formula & space group & system & theory & remark & result \\
\hline
Sc$_{6}$Zr$_{2}$Ag(10$\bar{1}$0) surface & P$\bar{6}$2m, #189 & d$_{slab}$ = 7.3 Å & DFT-r2SCAN & - & density of states N(E) averaged over approximately E$_{F}$ ± 0.2 eV 1.500 states/eV per atom \\
La$_{4}$Bi$_{2}$AsN$_{2}$(010) surface & C2/m, #12 & d$_{slab}$ = 8.3 Å & DFT-PBEsol & doubtful & density of states N(E) averaged over approximately E$_{F}$ ± 0.2 eV 0.239 states/eV per atom \\
TaVGe(100) surface & P4/nmm, #129 & d$_{slab}$ = 7.1 Å & DFT-r2SCAN & - & density of states N(E) averaged over approximately E$_{F}$ ± 0.2 eV 0.778 states/eV per atom \\
PtZn3 & I4/mmm & (100) surface, 3.7 Å film & DFT-r2SCAN & doubtful & density of states N(E) averaged over approximately E$_{F}$ ± 0.2 eV 0.326 states/eV per atom \\
Hf$_{3}$MoRu$_{2}$(110) surface & P4/mmm, #123 & d$_{slab}$ = 6.8 Å & DFT-r2SCAN & - & density of states N(E) averaged over approximately E$_{F}$ ± 0.2 eV 1.047 states/eV per atom \\
NbAu$_{4}$ & I4/m, #87 & - & DFT-PBEsol & - & density of states N(E) averaged over approximately E$_{F}$ ± 0.2 eV 0.918 states/eV per atom \\
Ba2PtCuZn6 & R-3m & (11-20) surface, 9.9 Å film & r2SCAN+SOC & - & density of states N(E) averaged over approximately E$_{F}$ ± 0.2 eV 0.459 states/eV per atom \\
Co$_{3}$Pt(100) surface & I4/mmm, #139 & d$_{slab}$ = 5.4 Å & HSEsol & doubtful: the cells may be in different spin or electronic states, so their differences needn't come from the stated change & density of states N(E) averaged over approximately E$_{F}$ ± 0.2 eV 0.349 states/eV per atom; spin polarisation near the Fermi level -30.48 %; maximum spin magnetic moment on a single atom 2.291 μ_B \\
BaCu4P2 & C2/m & (110) surface, 7.6 Å film & DFT-PBEsol & - & density of states N(E) averaged over approximately E$_{F}$ ± 0.2 eV 0.344 states/eV per atom \\
HfNiAuAl(10$\bar{1}$0) surface & P$\bar{3}$m1, #164 & d$_{slab}$ = 3.7 Å & TM & - & density of states N(E) averaged over approximately E$_{F}$ ± 0.2 eV 0.810 states/eV per atom \\
In$_{5}$AsSb$_{4}$(11$\bar{2}$0) surface & R$\bar{3}$m, #166 & d$_{slab}$ = 4.2 Å & DFT-HSE06 & - & density of states N(E) averaged over approximately E$_{F}$ ± 0.2 eV 0.198 states/eV per atom \\
La$_{5}$RuSn$_{2}$(010) surface & Pbam, #55 & d$_{slab}$ = 6.2 Å & HSE12s & - & density of states N(E) averaged over approximately E$_{F}$ ± 0.2 eV 0.814 states/eV per atom \\